Simulation summary

NaGeO6I (P312, #149), -3% equibiaxial strain in (0001), other strain components zero by r2SCAN -> theoretical band gap 3.88 eV
Cs2NaAlBr6 (Fm-3m, #225) by PBEsol -> mean electron mass 0.33 m_e
NaAlP2S6 (C2) by r2SCAN+D3(BJ) -> energy of formation -0.83 eV/atom
YSc3In2N6 (P3m1, #156) by PET-OMat-S (machine-learned potential) (remark: without LO-TO splitting) -> top optical phonon 604 cm-1
Al5Sb3O3 (Pmm2, #25) by PBEsol -> lowest optical phonon at the zone centre (negative if imaginary) 45.43 cm⁻¹
TiFe2Co2Au (Imm2, #44), -1% isotropic strain within the (001) plane by MVS (remark: doubtful) -> density of states within about 0.2 eV of the Fermi level 0.592 states/eV per atom, spin polarisation near the Fermi level -35.85 %, largest spin moment on one atom 2.763 μB
Ta2GeSi3 (P4mm) by PBEsol -> density of states within about 0.2 eV of the Fermi level 0.271 states/eV per atom, shear modulus (Hill average) 150.7 GPa, Young's modulus (Hill average) 355.4 GPa, Drude plasma energy (mean over directions) 5.546 eV, Drude plasma energy (in the basal plane) 5.904 eV, Drude plasma energy (along c) 4.750 eV
Ca2AgAl7 (P4mm, #99) by PBEsol -> energy of formation -0.25 eV/atom